Simulation summary

Within GGA-PBE, CaZnGe (P6₃/mmc, #194) is found to have a crystal density of 4.46 g/cm3, an energy above the convex hull of competing phases of -67 meV per atom, a cohesive energy per atom of 2.78 eV/atom and a total DOS at the Fermi energy of 0.13 per eV per atom.